Relaxed structures from a DFT study of CO2 adsorbed on Rh(211) precovered with 5.6 CO per nm²

They can include metastable forms and reference structures, such as a clean host or a free molecule. Learned potentials proposed many of the starting structures, and made any amorphous part.

A slab (C7O8Rh72), relaxed in rev-vdW-DF2 with the first 36 atoms held:
87
Lattice="10.4379 0 0 -2.0876 10.227 0 0 0 25" pbc="T T F"
Rh 9.394 0.852 6
Rh 7.307 2.557 6
Rh 5.219 4.261 6
Rh 3.131 5.966 6
Rh 1.044 7.67 6
Rh -1.044 9.375 6
Rh 3.479 0 6.778
Rh 1.392 1.704 6.778
Rh -0.696 3.409 6.778
Rh 7.654 5.114 6.778
Rh 5.567 6.818 6.778
Rh 3.479 8.523 6.778
Rh 5.915 0.852 7.556
Rh 3.827 2.557 7.556
Rh 1.74 4.261 7.556
Rh -0.348 5.966 7.556
Rh 8.002 7.67 7.556
Rh 5.915 9.375 7.556
Rh 0 0 8.334
Rh 8.35 1.704 8.334
Rh 6.263 3.409 8.334
Rh 4.175 5.114 8.334
Rh 2.088 6.818 8.334
Rh 0 8.523 8.334
Rh 2.436 0.852 9.112
Rh 0.348 2.557 9.112
Rh 8.698 4.261 9.112
Rh 6.611 5.966 9.112
Rh 4.523 7.67 9.112
Rh 2.436 9.375 9.112
Rh 6.959 0 9.89
Rh 4.871 1.704 9.89
Rh 2.783 3.409 9.89
Rh 0.696 5.114 9.89
Rh -1.392 6.818 9.89
Rh 6.959 8.523 9.89
Rh 9.387 0.846 10.638
Rh 7.298 2.545 10.634
Rh 5.207 4.249 10.648
Rh -1.048 9.367 10.631
Rh 3.113 5.95 10.669
Rh 1.031 7.65 10.65
Rh 1.386 1.693 11.409
Rh 9.73 3.393 11.409
Rh 7.636 5.095 11.403
Rh 5.548 6.812 11.411
Rh 3.46 8.486 11.415
Rh 1.394 10.199 11.423
Rh 5.911 0.841 12.195
Rh 3.832 2.555 12.196
Rh 1.745 4.27 12.215
Rh -0.346 5.959 12.185
Rh 7.996 7.678 12.174
Rh 5.921 9.379 12.203
Rh 10.434 0.003 12.988
Rh 8.349 1.705 12.981
Rh 6.277 3.396 12.974
Rh -0.02 8.539 12.983
Rh 4.161 5.082 13.08
Rh 2.03 6.841 13.219
Rh 2.402 0.806 13.674
Rh 8.666 4.24 13.694
Rh 2.447 9.391 13.739
Rh 0.296 2.498 13.752
Rh 6.629 5.934 13.76
Rh 4.535 7.665 13.752
Rh 9.011 6.808 14.447
Rh 6.99 0.049 14.542
Rh 2.745 3.28 14.542
Rh 0.61 5.023 14.533
Rh 4.91 1.739 14.557
Rh 7.017 8.566 14.559
C 4.849 5.914 14.843
C 1.776 7.302 15.199
C 0.99 3.26 15.63
O 2.081 8.471 15.581
C 6.538 1.615 15.761
C 8.584 8.283 15.789
O 1.31 6.398 15.948
O 4.668 5.721 16.002
C 3.862 2.626 16.081
C 5.931 9.384 16.055
O 7.011 2.191 16.66
O 0.624 2.941 16.705
O -1.34 8.692 16.755
O 3.893 2.665 17.245
O 5.862 9.321 17.218

A slab (C7O8Rh72), relaxed in rev-vdW-DF2 with the first 36 atoms held:
87
Lattice="10.4379 0 0 -2.0876 10.227 0 0 0 25" pbc="T T F"
Rh 9.394 0.852 6
Rh 7.307 2.557 6
Rh 5.219 4.261 6
Rh 3.131 5.966 6
Rh 1.044 7.67 6
Rh -1.044 9.375 6
Rh 3.479 0 6.778
Rh 1.392 1.704 6.778
Rh -0.696 3.409 6.778
Rh 7.654 5.114 6.778
Rh 5.567 6.818 6.778
Rh 3.479 8.523 6.778
Rh 5.915 0.852 7.556
Rh 3.827 2.557 7.556
Rh 1.74 4.261 7.556
Rh -0.348 5.966 7.556
Rh 8.002 7.67 7.556
Rh 5.915 9.375 7.556
Rh 0 0 8.334
Rh 8.35 1.704 8.334
Rh 6.263 3.409 8.334
Rh 4.175 5.114 8.334
Rh 2.088 6.818 8.334
Rh 0 8.523 8.334
Rh 2.436 0.852 9.112
Rh 0.348 2.557 9.112
Rh 8.698 4.261 9.112
Rh 6.611 5.966 9.112
Rh 4.523 7.67 9.112
Rh 2.436 9.375 9.112
Rh 6.959 0 9.89
Rh 4.871 1.704 9.89
Rh 2.783 3.409 9.89
Rh 0.696 5.114 9.89
Rh -1.392 6.818 9.89
Rh 6.959 8.523 9.89
Rh 9.38 0.835 10.645
Rh 7.293 2.541 10.645
Rh 5.205 4.245 10.646
Rh 3.117 5.949 10.648
Rh 1.031 7.654 10.646
Rh -1.057 9.358 10.645
Rh 1.379 1.689 11.417
Rh 9.729 3.393 11.417
Rh 7.645 5.099 11.411
Rh 5.554 6.805 11.411
Rh 3.469 8.507 11.411
Rh 1.379 10.215 11.411
Rh 5.916 0.855 12.19
Rh 3.832 2.564 12.209
Rh 1.738 4.26 12.191
Rh -0.342 5.972 12.209
Rh 8.005 7.672 12.19
Rh 5.918 9.379 12.211
Rh -0.001 0.001 12.999
Rh 8.351 1.704 12.999
Rh 6.26 3.418 13.005
Rh 4.183 5.115 13.006
Rh 2.088 6.826 13.006
Rh 0.009 8.521 13.004
Rh 2.409 0.813 13.698
Rh 0.328 2.532 13.711
Rh 8.665 4.228 13.698
Rh 6.594 5.953 13.695
Rh 4.496 7.637 13.698
Rh 2.427 9.356 13.695
Rh 6.949 0.003 14.549
Rh 4.873 1.681 14.54
Rh 2.763 3.408 14.539
Rh 0.699 5.093 14.539
Rh 9.022 6.815 14.54
Rh 6.963 8.514 14.549
C 6.417 1.5 15.831
C 8.537 8.291 15.831
C 2.202 4.828 15.881
C 3.569 2.244 15.985
C -0.604 5.649 15.984
C 5.867 9.316 16.051
O -0.289 1.78 16.303
O 6.839 2.022 16.788
O -1.475 8.809 16.788
O 2.577 5.287 16.887
O 3.338 1.974 17.101
O -0.822 5.369 17.101
O 5.814 9.251 17.217
C -0.119 1.996 17.447
O 0.049 2.21 18.578

A slab (C7O8Rh72), relaxed in rev-vdW-DF2 with the first 36 atoms held:
87
Lattice="10.4379 0 0 -2.0876 10.227 0 0 0 25" pbc="T T F"
Rh 9.394 0.852 6
Rh 7.307 2.557 6
Rh 5.219 4.261 6
Rh 3.131 5.966 6
Rh 1.044 7.67 6
Rh -1.044 9.375 6
Rh 3.479 0 6.778
Rh 1.392 1.704 6.778
Rh -0.696 3.409 6.778
Rh 7.654 5.114 6.778
Rh 5.567 6.818 6.778
Rh 3.479 8.523 6.778
Rh 5.915 0.852 7.556
Rh 3.827 2.557 7.556
Rh 1.74 4.261 7.556
Rh -0.348 5.966 7.556
Rh 8.002 7.67 7.556
Rh 5.915 9.375 7.556
Rh 0 0 8.334
Rh 8.35 1.704 8.334
Rh 6.263 3.409 8.334
Rh 4.175 5.114 8.334
Rh 2.088 6.818 8.334
Rh 0 8.523 8.334
Rh 2.436 0.852 9.112
Rh 0.348 2.557 9.112
Rh 8.698 4.261 9.112
Rh 6.611 5.966 9.112
Rh 4.523 7.67 9.112
Rh 2.436 9.375 9.112
Rh 6.959 0 9.89
Rh 4.871 1.704 9.89
Rh 2.783 3.409 9.89
Rh 0.696 5.114 9.89
Rh -1.392 6.818 9.89
Rh 6.959 8.523 9.89
Rh 9.38 0.835 10.645
Rh 7.293 2.541 10.645
Rh 5.205 4.245 10.646
Rh 3.117 5.948 10.648
Rh 1.031 7.653 10.646
Rh -1.056 9.358 10.645
Rh 1.379 1.689 11.417
Rh 9.729 3.393 11.417
Rh 7.645 5.099 11.411
Rh 5.554 6.805 11.411
Rh 3.469 8.507 11.411
Rh 1.379 10.214 11.411
Rh 5.916 0.855 12.19
Rh 3.832 2.564 12.208
Rh 1.738 4.26 12.191
Rh -0.342 5.972 12.209
Rh 8.005 7.672 12.19
Rh 5.919 9.379 12.211
Rh -0.001 0.001 12.999
Rh 8.351 1.704 12.999
Rh 6.26 3.418 13.004
Rh 4.183 5.115 13.006
Rh 2.088 6.825 13.006
Rh 0.009 8.521 13.004
Rh 2.409 0.812 13.697
Rh 0.328 2.532 13.711
Rh 8.665 4.227 13.698
Rh 6.594 5.953 13.695
Rh 4.496 7.637 13.698
Rh 2.427 9.356 13.695
Rh 6.949 0.002 14.55
Rh 4.873 1.68 14.539
Rh 2.763 3.408 14.539
Rh 0.699 5.093 14.54
Rh 9.023 6.815 14.54
Rh 6.963 8.514 14.549
C 6.415 1.499 15.832
C 8.54 8.294 15.828
C 2.203 4.827 15.88
C 3.566 2.24 15.983
C -0.599 5.654 15.987
C 5.87 9.319 16.051
O -0.28 1.776 16.306
O 6.836 2.02 16.79
O -1.47 8.815 16.783
O 2.578 5.286 16.887
O 3.334 1.969 17.099
O -0.814 5.377 17.105
O 5.821 9.257 17.217
C -0.088 1.947 17.455
O 0.101 2.116 18.589

A slab (C7O8Rh72), relaxed in rev-vdW-DF2 with the first 36 atoms held:
87
Lattice="10.4379 0 0 -2.0876 10.227 0 0 0 25" pbc="T T F"
Rh 9.394 0.852 6
Rh 7.307 2.557 6
Rh 5.219 4.261 6
Rh 3.131 5.966 6
Rh 1.044 7.67 6
Rh -1.044 9.375 6
Rh 3.479 0 6.778
Rh 1.392 1.704 6.778
Rh -0.696 3.409 6.778
Rh 7.654 5.114 6.778
Rh 5.567 6.818 6.778
Rh 3.479 8.523 6.778
Rh 5.915 0.852 7.556
Rh 3.827 2.557 7.556
Rh 1.74 4.261 7.556
Rh -0.348 5.966 7.556
Rh 8.002 7.67 7.556
Rh 5.915 9.375 7.556
Rh 0 0 8.334
Rh 8.35 1.704 8.334
Rh 6.263 3.409 8.334
Rh 4.175 5.114 8.334
Rh 2.088 6.818 8.334
Rh 0 8.523 8.334
Rh 2.436 0.852 9.112
Rh 0.348 2.557 9.112
Rh 8.698 4.261 9.112
Rh 6.611 5.966 9.112
Rh 4.523 7.67 9.112
Rh 2.436 9.375 9.112
Rh 6.959 0 9.89
Rh 4.871 1.704 9.89
Rh 2.783 3.409 9.89
Rh 0.696 5.114 9.89
Rh -1.392 6.818 9.89
Rh 6.959 8.523 9.89
Rh 9.383 0.838 10.645
Rh 3.118 5.95 10.647
Rh 1.033 7.66 10.64
Rh -1.053 9.362 10.637
Rh 7.292 2.543 10.653
Rh 5.208 4.244 10.66
Rh 1.374 1.691 11.411
Rh 9.728 3.389 11.406
Rh 7.644 5.093 11.413
Rh 5.551 6.798 11.409
Rh 3.47 8.505 11.411
Rh 1.375 10.214 11.405
Rh 5.905 0.867 12.198
Rh 3.83 2.559 12.207
Rh 1.744 4.265 12.205
Rh -0.351 5.971 12.191
Rh 8.018 7.665 12.184
Rh 5.922 9.382 12.178
Rh 8.357 1.676 13.004
Rh 4.146 5.12 12.994
Rh 2.088 6.819 12.994
Rh 0.013 8.532 13.004
Rh -2.087 10.221 13.01
Rh 6.242 3.391 13.114
Rh 2.411 0.815 13.691
Rh 0.309 2.52 13.701
Rh 4.514 7.654 13.719
Rh 2.409 9.341 13.692
Rh 8.71 4.239 13.751
Rh 6.59 5.983 13.757
Rh 0.677 5.122 14.523
Rh 6.957 8.498 14.45
Rh 4.809 10.191 14.457
Rh 4.821 1.65 14.609
Rh 2.756 3.347 14.557
Rh -1.322 6.91 14.584
C 6.952 4.265 14.857
C 1.366 3.862 15.949
C 0.216 6.563 15.873
C 8.395 8.297 15.863
C 6.015 0.83 16.036
O 6.81 4.083 16.024
C 3.994 2.83 16.059
O 3.978 6.627 16.405
O 0.663 6.993 16.862
O 8.606 8.818 16.887
O 1.065 3.56 17.038
C 4.9 6.7 17.131
O 6.159 0.771 17.195
O 4.164 3.088 17.184
O 5.82 6.783 17.841

A slab (C7O8Rh72), relaxed in rev-vdW-DF2 with the first 36 atoms held:
87
Lattice="10.4379 0 0 -2.0876 10.227 0 0 0 25" pbc="T T F"
Rh 9.394 0.852 6
Rh 7.307 2.557 6
Rh 5.219 4.261 6
Rh 3.131 5.966 6
Rh 1.044 7.67 6
Rh -1.044 9.375 6
Rh 3.479 0 6.778
Rh 1.392 1.704 6.778
Rh -0.696 3.409 6.778
Rh 7.654 5.114 6.778
Rh 5.567 6.818 6.778
Rh 3.479 8.523 6.778
Rh 5.915 0.852 7.556
Rh 3.827 2.557 7.556
Rh 1.74 4.261 7.556
Rh -0.348 5.966 7.556
Rh 8.002 7.67 7.556
Rh 5.915 9.375 7.556
Rh 0 0 8.334
Rh 8.35 1.704 8.334
Rh 6.263 3.409 8.334
Rh 4.175 5.114 8.334
Rh 2.088 6.818 8.334
Rh 0 8.523 8.334
Rh 2.436 0.852 9.112
Rh 0.348 2.557 9.112
Rh 8.698 4.261 9.112
Rh 6.611 5.966 9.112
Rh 4.523 7.67 9.112
Rh 2.436 9.375 9.112
Rh 6.959 0 9.89
Rh 4.871 1.704 9.89
Rh 2.783 3.409 9.89
Rh 0.696 5.114 9.89
Rh -1.392 6.818 9.89
Rh 6.959 8.523 9.89
Rh 9.388 0.845 10.648
Rh 7.297 2.545 10.633
Rh 5.213 4.255 10.642
Rh -1.048 9.373 10.645
Rh 3.119 5.956 10.653
Rh 1.029 7.653 10.651
Rh 1.387 1.688 11.414
Rh 9.728 3.385 11.4
Rh 7.636 5.096 11.404
Rh 5.547 6.81 11.411
Rh 3.455 8.485 11.419
Rh 1.388 10.199 11.418
Rh 5.906 0.837 12.193
Rh 3.83 2.56 12.197
Rh 1.756 4.276 12.186
Rh -0.351 5.965 12.173
Rh 7.993 7.688 12.185
Rh 5.923 9.375 12.208
Rh 8.33 1.714 12.969
Rh 6.281 3.396 12.974
Rh -0.012 8.527 12.977
Rh 4.164 5.082 13.077
Rh 8.319 10.208 13.094
Rh 2.035 6.841 13.205
Rh 8.692 4.24 13.702
Rh 2.44 9.393 13.744
Rh 2.426 0.826 13.76
Rh 0.315 2.579 13.758
Rh 6.622 5.918 13.761
Rh 4.528 7.655 13.753
Rh 6.985 0.042 14.539
Rh 2.772 3.357 14.496
Rh 0.637 5.022 14.475
Rh 8.99 6.782 14.451
Rh 4.921 1.739 14.561
Rh 6.963 8.495 14.599
C 4.841 5.9 14.844
C 0.659 0.839 14.857
C 1.795 7.272 15.184
O 2.065 8.438 15.587
C 6.533 1.588 15.786
O 1.349 6.332 15.911
O 0.491 0.65 16.018
C 3.85 2.606 16.029
O 4.664 5.705 16.003
C 8.241 7.812 16.018
C 5.805 9.285 16.064
O 6.997 2.137 16.705
O 3.757 2.663 17.191
O 8.493 7.87 17.155
O 5.653 9.18 17.216
